compound  space group  method  computed energy difference ΔE (absorption onset minus band gap) [eV]  photon energy at which the direct absorption coefficient reaches 10 μm⁻¹ [eV]  α at 589 nm (direct transitions only) [per μm]  limiting efficiency of a 0.5-micrometre-thick solar cell based on the direct absorption spectrum [%]
ScNb3Se6  P63/mcm  r2SCAN shifted to the HSE06 gap  0.71  1.73  37  7.3
Ag3NbS4  Pmn21  r2SCAN shifted to the HSE06 gap  0.39  2.53  0.00  11.7
K2WF6  C2/m  r2SCAN+U shifted to the HSE06 gap  2.01  6.50  0.00  0.2
HgC12N6H8Cl2  P-1  r2SCAN+rVV10 shifted to the HSE06 gap  0.03  3.94  0.00  9.1
LiIn2PaS6  R3  r2SCAN shifted to the HSE06 gap  0.04  2.93  0.00  8.9
CuRuO(AsO4)  P-1  r2SCAN shifted to the HSE06 gap  0.08  1.64  12  29.3
MgCdSe2  P3m1  r2SCAN+rVV10 shifted to the HSE06 gap  0.05  3.52  1.5  20.8
Al4SnTe7  Pmn21  r2SCAN+rVV10 shifted to the HSE06 gap  0.22  2.82  0.00  14.3